First-principles data

| Crystal | Space group | Method | Normalized volume derivative of the magnetic moment, (V/M)(dM/dV) | Bulk modulus of elasticity [GPa] |
|---|---|---|---|---|
| TiCu3F8 | C222 | r2SCAN+U | -1.06 | 40.7 |